Computed values

crystal	symmetry	case	theory	energy of substitution [eV]
trigonal Ca2Pd6Sb3	P31m, #157	indium substituting for antimony, 1-in-9 replacement	DFT (r2SCAN)	0.7
orthorhombic CoPt5	Amm2, #38	palladium substituting for platinum (site 3 of 5), 1-in-30 replacement	DFT (PBEsol)	0.0